PBEsol run on Sr₅Ti₄O₁₃ (Ruddlesden-Popper), (001) film at +3% biaxial strain, space group Cmc21, the ideal Ruddlesden-Popper cell's axes a ≤ b (remark: the same calculation in r2SCAN+rVV10 missed its lab check; the cell is polar, so this may be a frozen ferroelectric's response; r2SCAN+rVV10 missed a lab check of how strain shifts anatase's soft mode) finished: soft-mode frequency (E ∥ a) = 144 1/cm, wavenumber of the soft transverse optical phonon polarised along b = 144 1/cm, frequency of the c-polarised soft phonon = 163 1/cm, soft-mode fraction of the ionic dielectric constant along a = 0.17, fraction of the b-axis ionic permittivity due to the soft mode = 0.17, fraction of the c-axis ionic permittivity due to the soft mode = 0.15
r2SCAN+rVV10 run on bare Cu(111), reaction Ru(tmm)(CO)3 → Ru(tmm)(CO)2* + CO* (Ru(tmm)(CO)3 = tricarbonyl(trimethylenemethane)ruthenium) at a full inhibitor layer of iodoethane (bound by EtI → C2H5* + I*; 2.7 per nm²), less one molecule per cell,, 1.48 nm² cell (remark: not checked against measurements; the inhibitors move aside, over an unknown barrier) finished: transition-state energy relative to the separated reactants = -0.58 eV, E_TS − E_IS, with the adsorbed state as initial state (IS) = 0.20 eV, inhibitor-induced shift in transition-state energy (inhibited minus uninhibited surface, each at its best site) = 0.17 eV, adsorbed-product state energy with respect to the isolated reactants = -1.07 eV
PBEsol run on α-cristobalite SiO2(101) with 4.9 single silanols per nm², band of the Si-O stretch of OH bonded to Hf and Si (mixed with the motion of the slab's own bonds; one mode per cell) at the reacting site after the step O-HfCl3* + N2H4 → O-HfCl2(NHNH2)* + HCl (earlier: HfCl4 binds at O-H and loses Cl as HCl), 1.6 nm² cell (remark: such values missed their lab check in r2SCAN+rVV10; the product may have lower forms) finished: harmonic normal-mode frequency = 819 1/cm
r2SCAN+rVV10 run on a-GeS₂, reaction Ge-S + HF → Ge-F + H-S of one molecule with one Ge-S bond, one representative site, d(Ge–S) = 2.26 Å, ∠Ge–S–Ge = 82°, attacked Ge bound to 4 S, leaving S to 2 Ge (remark: this method missed its lab check on reaction energies; a learned potential made the glass) finished: overall reaction energy from the free gas molecule and guest-free glass to the product (negative if downhill) = -0.16 eV
r2SCAN-D4//ωB97X-D3(BJ) run on electron-impact production of S⁺ from gaseous BS with neutral B and 2 free electrons in the final state (remark: not checked against measurements) finished: thermodynamic energy threshold E_thr at 0 K = 16.48 eV
r2SCAN+rVV10//rev-vdW-DF2 run on the reaction cyclo[C(CHCH3)CHCHCHCHCH]* → cyclo[C(CHCH2)CHCHCHCHCH]* + H* on Mo(321) (remark: the same calculation in rev-vdW-DF2 missed its lab check) finished: E_a from the adsorbed reactant = 0.34 eV
PBE0-D3(BJ)//ωB97X-D3(BJ) run on gas-phase ion-pair formation e⁻ + GeMe4 → GeMe3⁺ + CH3⁻ + e⁻ (remark: not checked against measurements) finished: thermodynamic energy threshold E_thr at 0 K = 9.68 eV
r2SCAN+rVV10//rev-vdW-DF2 run on reaction Ru(EtCp)* → Ru* + (EtCp)* on Ru(10-11) (remark: this method puts whole depositions too far uphill) finished: reaction energy for separately adsorbed reactants and products = -0.15 eV
ωB97M-V/SMD//B3LYP-D4 with no outer waters run on reaction of [Pt(H₂O)₄]²⁺ with NO₃⁻ in water to give [Pt(NO₃)(H₂O)₃]⁺ and H₂O, ligand, in any protonation state: nitrate (remark: this method missed its lab check; the method's mean absolute error on like measurements is 8.1 log units) finished: base-10 logarithm of the binding constant K at 25 °C = 4.4, standard Gibbs free energy of reaction at 25 °C = -25.1 kJ/mol
r2SCAN+rVV10 run on free-standing HfO₂ slab (parent phase: monoclinic P21/c, orientation: (110), cation layers: 8), 2 × (O → 2 F) per face per cell, cell area 38 Å² (remark: not checked against measurements) finished: cation layer 1 effective coordination number (layers numbered from the surface, mean of top and bottom) = 5.6, cation layer 2 effective coordination number (layers numbered from the surface, mean of top and bottom) = 6.9, cation layer 3 effective coordination number (layers numbered from the surface, mean of top and bottom) = 6.8, cation layer 4 effective coordination number (layers numbered from the surface, mean of top and bottom) = 6.8
scalar-relativistic LDA run on an isolated pair of neutral Li and Ca atoms, lowest electronic state found, relative to the separate atoms (remark: not checked against measurements) finished: V(r = 0.7 Å) = 77.93 eV, V(r = 0.8 Å) = 52.97 eV, V(r = 0.9 Å) = 35.89 eV, V(r = 1 Å) = 24.20 eV, V(r = 1.1 Å) = 16.39 eV, V(r = 1.2 Å) = 11.28 eV
HSE06 on r2SCAN geometries run on Ge (Fd-3m) doped with 1.85 at.% substitutional Si (8.1×10²⁰ cm⁻³), neutral dopants arranged periodically, fixed undoped r2SCAN cell, without spin-orbit interaction, E_c evaluated at L (remark: not checked against measurements) finished: E_c(Γ) − E_CBM in the undoped host = -0.035 eV, dopant-induced change in the offset of the zone-center conduction valley from the band edge = 0.017 eV, energy of the Δ valley (0.81 of the way from Γ to X) above the conduction band minimum in the undoped host = 0.318 eV, change with doping in the height above the conduction band edge of the valley lying 0.81 of the way from Γ to X = -0.016 eV
r²SCAN run on In-Ga-Zn oxide (amorphous, 3:1:2 metal atomic ratio), O atom (bonded to 1 Ga and 3 Zn; 2.74 Å from the defect) at interstitial H (charge -1; as a hydroxyl; nearest metals Zn at 2.3 Å, Ga at 2.4 Å, Zn at 2.7 Å, In at 2.8 Å and Ga at 2.8 Å) (remark: not checked against measurements; a learned potential made the glass; it may ionize in a larger cell; metals trap two of the electrons, and in HSE06 such forms are almost never as stable as charge +1; includes a lasting rearrangement of the glass; without the cell's charged background, about 0.2 eV higher per unit of positive charge; with the core hole its sign may differ) finished: initial-state contribution to the O 1s binding energy shift from the average over O atoms in the defect-free film = -0.57 eV, initial-state ΔBE(O 1s) vs. the same atom without the defect = 0.11 eV
r2SCAN+rVV10 run on polar orthorhombic (Pca21) HfO2 with Gd on 12.5% of the cation sites, Ti on 6.25% of the cation sites and compensating vacancies on 3.12% of the O sites, stress-free, one quasi-random Hf26Gd4Ti2O62 cell (remark: the polar phase is strongly distorted) finished: mean Z* of Gd = 4.06 e, mean Z* of Hf = 5.18 e, mean Z* of Ti = 4.83 e, mean Z* of O = -2.59 e
rev-vdW-DF2 run on solid In2(C2H7N2)2(Me)4 (C2H7N2 has SMILES CN(C)[NH-]), hypothetical molecular crystal isostructural with the Ga analogue, space group P1̄, 1 f.u. per primitive cell (remark: the real compound may be bridged, and far less volatile) finished: calculated density = 1.744 g/cm^3, lowest optical phonon frequency at Γ = 34 1/cm
rev-vdW-DF2 run on TaCl₅ adsorption complex on clean W(110), non-dissociative adsorption, θ = 0.88 nm⁻² (remark: partly dissociated, with a bond stretched by over 18%; at best metastable, as a reacted form is lower in r2SCAN+rVV10) finished: length of the shortest adsorbate-to-surface Ta-W bond = 2.60 Å
r²SCAN run on amorphous In-Ga oxide (In:Ga = 1:2), O atom (bonded to 3 Ga; 3.46 Å from the defect) at interstitial H (charge -1; as H on metal; nearest metals In at 1.8 Å, Ga at 2.1 Å, Ga at 3.1 Å, Ga at 3.4 Å and Ga at 3.7 Å) (remark: not checked against measurements; a learned potential made the glass; usually not the lowest form at this charge; without the cell's charged background, about 0.2 eV higher per unit of positive charge; with the core hole its sign may differ) finished: initial-state contribution to the O 1s binding energy shift from the average over O atoms in the defect-free film = 0.15 eV, initial-state ΔBE(O 1s) vs. the same atom without the defect = -0.08 eV
rev-vdW-DF2 run on Ta(CH₃OH)(CH₃O)₂(NH)* → Ta(CH₃O)₂(NH)* + CH₃OH* on the N-terminated ε-TaN(101̄1) surface (remark: this method puts whole depositions too far uphill) finished: reaction energy for separately adsorbed reactants and products = -0.70 eV
HSE06-D3(BJ)//r2SCAN+rVV10 run on (100)-oriented Si₀.₅Ge₀.₅ with every surface dimer passivated as Si–OH and Ge–H, on alternate sides of the dimer row, etch step (*Ge)(*GeH)(*Si)Si(OH) + HBr(g) → (*Ge)(*GeH)SiBr(OH) + *SiH (HBr breaking the Si-Si back bond), attack on the 2.36 Å bond of Si, initial distances to O, Si, Ge and Ge of 1.66, 2.36, 2.40 and 2.47 Å respectively, 1.22 nm² slab cell (remark: its k-points omit Γ, so the gap may be too wide; one random arrangement of the alloy) finished: computed HOMO–LUMO gap of the thin slab before the step, including surface states = 1.89 eV, E_HOMO − E_vac of the slab before reaction = -4.99 eV, slab LUMO energy vs. vacuum before the reaction step = -3.10 eV
TASK on r2SCAN geometries run on Ga-site-doped GaAs (F-43m) with 3.4×10²⁰ Be atoms per cm³ (1.56% of that sublattice), periodically repeated neutral dopants, lattice constants fixed at the undoped r2SCAN values, no SOC (remark: the same calculation in HSE06 missed its lab check) finished: computed band-gap change ΔE_g for jellium hole doping of the pure host to the same carrier concentration = 0.004 eV, shift of the absorption edge to higher energy in the dopant-free host with the same number of holes in jellium = 0.288 eV, hole optical mass in the jellium-doped pure host at equal carrier density = 0.385 m_e, unscreened plasma energy of the undoped host at the same hole concentration with a jellium background = 1.11 eV
r2SCAN+rVV10 run on tetragonal ZrO₂:Al,W (P42/nmc, 6.25% Al and 3.12% W relative to all cations), zero external stress, random alloy modelled by one Zr₂₉Al₂WO₆₄ SQS (remark: not checked against measurements; the tetragonal cell is distorted, and is tetragonal only on average) finished: pseudocubic lattice parameter, shortest axis = 5.063 Å, intermediate pseudocubic lattice constant = 5.070 Å, longest pseudocubic lattice constant = 5.244 Å
HSE06 on r2SCAN geometries run on amorphous In-Zn-O with In:Zn = 1:1, Zn atom (bonded to 4 O; 2.47 Å from the defect) at interstitial H (charge +1; as a hydroxyl; nearest metals Zn at 2.3 Å, Zn at 2.5 Å, In at 2.6 Å, Zn at 2.9 Å and In at 2.9 Å) (remark: such values missed their lab check; a learned potential made the glass) finished: C_Q (e²qQ/h) of ⁶⁷Zn = 23.5 MHz
ωB97M-V//ωB97X-D3(BJ) run on the gas-phase ligand exchange Pt(MeCp)(CH3)3 + BCl3 → Pt(MeCp)(CH3)2Cl + BCl2CH3 (remark: not checked against measurements; part of the path wasn't followed, so the barrier may be higher) finished: enthalpic barrier at 298 K from infinitely separated reactants along the singlet reaction path = 63.7 kJ/mol
r2SCAN-D4//ωB97X-D3(BJ) run on gas-phase electron-impact dissociative ionization SiFCl₂I + e⁻ → F⁺ + SiCl₂I + 2e⁻ (remark: not checked against measurements) finished: thermodynamic energy threshold E_thr at 0 K = 23.80 eV